DFT results

Crystal	Symmetry	Case	Method	Remark	Result
In2Ga2PAs3	R3m	neutral As vacancy (next to 4 Ga), 32-atom cell	PBE0	doubtful	calculated energy of the lowest unoccupied state relative to the highest occupied state 0.000 eV; total spin moment m$_{s}$ of the cell 0.008 Bohr magnetons; maximum spin magnetic moment on a single atom 0.000 Bohr magnetons
Mg5Zn2O7	C2/m	Cu substituting for Mg (site 1 of 3), 20% Cu	mBJ	-	calculated energy of the lowest unoccupied state relative to the highest occupied state 2.051 eV
C3 Ge3 Si4 Sn2	P3m1, #156	$\mathrm{V_{C}}^{0}$ (site 2 of 3), 36-atom cell	PBEsol	-	calculated energy of the lowest unoccupied state relative to the highest occupied state 0.000 eV
Hf1 O4 Si1	Cmmm, #65	$\mathrm{P_{O}}$ (next to 1 Si), 25% P	HSE06+D3(BJ)-ATM	-	calculated energy of the lowest unoccupied state relative to the highest occupied state 0.705 eV; total spin moment m$_{s}$ of the cell 1 Bohr magnetons; maximum spin magnetic moment on a single atom 0.425 Bohr magnetons
P2 Si1	Pbam, #55	$\mathrm{V_{Si}}^{0}$ (site 1 of 2), 48-atom cell	HSE06	doubtful: the moment doesn't fit the electron count, so bands are partly filled on this k-mesh	calculated energy of the lowest unoccupied state relative to the highest occupied state 0.000 eV; total spin moment m$_{s}$ of the cell 1 Bohr magnetons; maximum spin magnetic moment on a single atom 0.188 Bohr magnetons
Fe1 O4 V1	Cmcm, #63	$\mathrm{Sn_{V}}$, 1 in 6	vdW-DF-cx	not the ground state	calculated energy of the lowest unoccupied state relative to the highest occupied state 0.051 eV
Cd5 Hg1 S1 Te5	P3m1, #156	$\mathrm{Sb_{Te}}$ (site 5 of 5), 1 in 15	HSE03	doubtful: the step to a band edge, which was taken from another method's bands, may not hold here	calculated energy of the lowest unoccupied state relative to the highest occupied state 0.000 eV
ordered Bi$_{2}$Se$_{1.5}$Te$_{1.5}$	Cm, #8	$\mathrm{Se_{Bi}}^{0}$ (site 1 of 4), 30-atom cell	LDA	-	calculated energy of the lowest unoccupied state relative to the highest occupied state 0.000 eV